Formula & Symmetry & Case & Method & Remark & Result \\
\hline
Sn single atom + V_S(top) + V_S(bottom), nearest pair, in free-standing 1T-SnS$_{2}$ monolayer & - & - & r²SCAN+rVV10 & not checked against measurements; a trap on the path costs more to leave & barrier to pass through the sheet from where it lands 1.42 eV \\
the gas-phase reaction CH2F2 → CHF + HF & - & - & RPBE//PBE0-D3(BJ) & not checked against measurements & reaction enthalpy at 298 K 313.8 kJ/mol \\
amorphous Al$_{2}$O$_{3}$ surface bearing 7.2 OH groups per nm² & - & MoCl5 adsorbed on a full inhibitor layer of CF3C2H4SH (bound by CF3C2H4SH + OH* → C3H4SF3* + H2O; 2.7 per nm²), A = 1.11 nm² per cell & transition-state theory on optB88-vdW//r²SCAN+rVV10 & not checked against measurements; one patch of a glass that a learned potential made; the slab has a lower form; with estimated vibrations & Arrhenius activation energy of molecular desorption (400 °C) 1.90 eV; log10 of the rate constant of molecular desorption in s⁻¹ (250 °C) 1.1; log10 of the rate constant of molecular desorption in s⁻¹ (400 °C) 5.2; log10 of the rate constant of molecular desorption in s⁻¹ (550 °C) 7.8 \\
SiCl adsorbed on Rh(211) & - & in-plane cell area 1.07 nm² & RPBE//rev-vdW-DF2 & - & mean formation energy per adsorbate (0.9 per nm², against SiH4(g), HCl(g) and H2(g)) -2.98 eV; mean formation energy per adsorbate (2.8 per nm², against SiH4(g), HCl(g) and H2(g)) -2.95 eV; mean formation energy per adsorbate (3.7 per nm², against SiH4(g), HCl(g) and H2(g)) -2.77 eV; mean formation energy per adsorbate (5.6 per nm², against SiH4(g), HCl(g) and H2(g)) -2.52 eV; mean formation energy per adsorbate (7.5 per nm², against SiH4(g), HCl(g) and H2(g)) -2.33 eV; mean formation energy per adsorbate (9.4 per nm², against SiH4(g), HCl(g) and H2(g)) -2.03 eV \\
α-cristobalite SiO2(101) with 4.9 single silanols per nm² & - & Si atom (in H5HfO3Si; bonded to 3 H and O) of the adsorbed product of the step Hf-O-H* + SiH3(NiPr2) → Hf-O-SiH3* + HNiPr2 (earlier: HfCl4 binds at O-H and loses Cl as HCl, then H2O replaces the grafted group's Cl with OH, releasing HCl (three times)), coverage 0.61 per nm² & r²SCAN+rVV10 & the product may have lower forms & bond length Si-H 1.48 Å; bond length Si-O 1.63 Å; height above the adsorbate-free surface's top heavy atom 3.8 Å \\
rutile SnO2 & P42/mnm & Mg on Sn's site, charge -2 & r2SCAN & - & displacement of Mg from the lattice site 0.00 Å \\
adsorbate-free W (110) facet & - & O atom (bonded to C, and to W of the surface) of intact adsorbed CO, at a coverage of 0.88/nm² & PBEsol ΔSCF on r²SCAN+rVV10 geometries & its lab check passed, but had no case like this & core-level O 1s binding energy (from the Fermi level, calibrated to one measured line) 531.15 eV \\
ZnTe & F$\bar{4}$3m, #216 & antiphase boundary with (110) as its boundary plane, offset in-plane from the ideal structure, fixed normal stress giving 3% elongation along the normal, incl. work against it & PBEsol on r²SCAN geometries & not checked against measurements & fault energy 1052 mJ/m² \\
bare Si(100), with buckled dimers (p(2×2)) & - & Cl atom (bonded to Si of the surface) of reacted SiMeCl3 (split into CH3Cl2Si (on Si) and Cl (on Si)), coverage 0.85 per nm² & PBEsol ΔSCF on r²SCAN+rVV10 geometries & not checked against measurements; other products may be lower & core-level Cl 2p3/2 binding-energy shift (relative to Cl bonded to Si in gaseous SiMeCl3) -2.24 eV \\
gaseous Ge(OH)4 & - & name: tetrahydroxygermane & binary-encounter-Bethe (BEB) theory on Hartree-Fock orbitals with an ωB97M-V threshold & not checked against measurements & total electron-impact ionization cross section at 100 eV 9.45 Å²; total electron-impact ionization cross section at 200 eV 8.14 Å²; total electron-impact ionization cross section at 500 eV 5.09 Å²; total electron-impact ionization cross section at 1000 eV 3.16 Å² \\
the gas-phase reaction Zn(iBu)Cl → ZnHCl + Me2C=CH2 & - & - & PBE0-D3(BJ) & - & magnitude of the transition state's imaginary frequency 795 cm-1; C-H distance in the transition state (breaking bond) 1.688 Å; Zn-C distance in the transition state (breaking bond) 2.045 Å; Zn-H distance in the transition state (forming bond) 1.666 Å \\
bare (0001) face of ruthenium & - & reaction HfCl4 → HfCl3* + Cl* at a full inhibitor layer of pivalic acid (bound by tBuCOOH → C5H9O2* + ½ H2; 3.8 per nm²), 1.57 nm² slab cell, gas phase at 10 Pa & transition-state theory on r²SCAN+rVV10 & not checked against measurements; from a constrained structure, not a true saddle; the top may be a constrained point on the way into the layer; with estimated vibrations & log10 of the net rate per site in s⁻¹, ignoring competing reactions (150 °C) 2.0; log10 of the net rate per site in s⁻¹, ignoring competing reactions (250 °C) 1.5; log10 of the net rate per site in s⁻¹, ignoring competing reactions (350 °C) 0.8 \\
the gas-phase reaction AsMe2(SH) → AsMe2 + SH & - & - & PBE0-D3(BJ) & not checked against measurements & bond dissociation enthalpy at 298 K 271.9 kJ/mol; reaction entropy at 298 K and 1 bar 149 J/(mol K) \\
4-atom Cu cluster on TiN(111) capped by 1 ML NH occupying the N sites of the following layer & - & minimum-energy configuration found, non-reacted with the surface & RPBE & the same calculation in r2SCAN+rVV10 missed its lab check; an idealized termination & binding energy per atom against isolated adatoms (positive if bound) 0.45 eV; energy to detach one atom as an isolated adatom 0.13 eV; energy per atom relative to the bulk metal 1.56 eV; binding energy per atom against free atoms (positive if bound) 1.48 eV; energy to split into adsorbed clusters of 2 and 2 atoms 0.40 eV \\
gas-phase reaction CoCp(cod) + NH3 → Co(NH2)(cod) + CpH & - & cod: 1,5-cyclooctadiene & PBE0-D3(BJ) & not checked against measurements; a ground state's spin is unsure & reaction enthalpy at 298 K 155.3 kJ/mol; reaction entropy at 298 K and 1 bar 67 J/(mol K) \\
a-Si$_{2}$N$_{2}$O & - & reaction Si-O + H2 → Si-H + H-O of one molecule with one Si-O bond, 3 typical bonds, averaged & rev-vdW-DF2 on r²SCAN+rVV10 geometries & barely checked against measurements; a learned potential made the glass; probably about 0.2 eV too low, to judge by coupled cluster on molecules; at some sites the attacked bond doesn't fully break & transition-state energy (relative to the free gas and the empty glass) 2.91 eV; activation barrier (from the molecule's lowest state beside the bond) 2.71 eV \\
180° domain boundary on (31$\bar{4}$0) in wurtzite AlN & - & IDB*-type boundary kinked every 3½ cells, advancing by displacement of its kinks, biaxially strained by +2% in the plane normal to the polar axis & HSE06 on r²SCAN+rVV10 geometries & not checked against measurements & wall energy 249.6 mJ/m²; barrier for the whole wall to move one step 117.5 mJ/m² \\
an α-In2Se3-type monolayer of Ga2S3 & - & at -4% biaxial strain, uniform polarization reversal at fixed lattice, starting with the fourfold metal below and sixfold above, s is the path length over all atoms & r²SCAN+rVV10 & not checked against measurements & energy relative to the start at s = 0.29 Å 6.8 meV per 5-atom cell; energy relative to the start at s = 0.59 Å 24.4 meV per 5-atom cell; energy relative to the start at s = 0.9 Å 48.2 meV per 5-atom cell; energy relative to the start at s = 1.22 Å 72.4 meV per 5-atom cell; energy relative to the start at s = 1.55 Å 91.0 meV per 5-atom cell; energy relative to the start at s = 1.85 Å 106.8 meV per 5-atom cell \\
amorphous HfO$_{2}$ surface bearing 6.7 OH groups per nm² & - & reaction PCl3 → PCl2* + Cl*, 1.19 nm² slab cell, gas phase at 10 Pa & transition-state theory on r²SCAN+rVV10 & this method missed its lab check on sticking probabilities; an unconfirmed saddle; one patch of a glass that a learned potential made; other bonds change too; the product can fall back, so it assumes a further step that takes 1 s; with estimated vibrations & log10 of the net rate per site in s⁻¹, ignoring competing reactions (150 °C) 3.6; log10 of the net rate per site in s⁻¹, ignoring competing reactions (250 °C) 2.7; log10 of the net rate per site in s⁻¹, ignoring competing reactions (350 °C) 2.0; log10 of the net rate per site in s⁻¹, ignoring competing reactions (450 °C) 0.9 \\
a Si dangling bond (backed by three O) with added F near the interface of SiO2 on Si0.75Ge0.25(110) strained to Si & - & 4.3 Å into the amorphous SiO2 from interface 2 & HISS & one site in one model; the site was built around H, so may be tight; a lower structure may be missing; not checked against measurements & passivation reaction energy (negative if exothermic) exchanging atoms with F2 molecules (Fermi level at mid-gap of Si0.75Ge0.25) -6.22 eV; passivation reaction energy (negative if exothermic) from HF, releasing 1/2 H2 (Fermi level at mid-gap of Si0.75Ge0.25) -3.18 eV \\
amorphous InGaZnO4 (cooled at 3 K/ps) & - & Zn atom (neighbours O at 1.92, 1.99 and 2.14 Å; H at 1.66 Å; nearest metal Ga at 2.94 Å; 1.66 Å from the defect) at an O vacancy holding two H (charge 0; as two H on metals; the missing O was bonded to 3 In and 1 Zn; nearest metals Zn at 1.9 Å, In at 2.2 Å, In at 2.2 Å, In at 2.3 Å and Ga at 3.1 Å) & r2SCAN & not checked against measurements; a learned potential made the glass; with the core hole its sign may differ & initial-state Zn 1s binding-energy shift (relative to its element's mean in the defect-free film) 0.50 eV; initial-state Zn 1s binding-energy shift (relative to the same atom without the defect) 0.48 eV \\
B–O bond cleavage in adsorbed BO on Ir(111), leaving B* and O* & - & - & harmonic transition-state theory on optB88-vdW//rev-vdW-DF2 & the same calculation in rev-vdW-DF2 missed its lab check on barriers & log10 of the forward rate constant in s⁻¹ (200 °C) -12.7; log10 of the forward rate constant in s⁻¹ (300 °C) -8.5; log10 of the forward rate constant in s⁻¹ (400 °C) -5.6; log10 of the backward rate constant in s⁻¹ (300 °C, per site at unit coverages) 3.1 \\
gas-phase ion-pair formation e⁻ + Ge2H4 → GeH2⁺ (as loosely held pieces) + GeH2⁻ + e⁻ & - & parent molecule: digermene & PBE0-D3(BJ)//ωB97X-D3(BJ) & not checked against measurements & thermochemical threshold energy at 0 K 9.59 eV \\
amorphous oxide with a metal composition of In:Ga:Zn = 3:1:2 & - & O atom (bonded to 1 In and 2 Ga; 2.79 Å from the defect) at an O vacancy holding one H (charge +1; as H on metal; the missing O was bonded to 2 In, 1 Ga and 1 Zn; nearest metals In at 2.0 Å, In at 2.2 Å, Ga at 2.3 Å, Zn at 2.9 Å and Ga at 3.3 Å) & LAK on r²SCAN geometries & such values missed their lab check; a learned potential made the glass & quadrupole coupling C_Q of ¹⁷O 5.03 MHz \\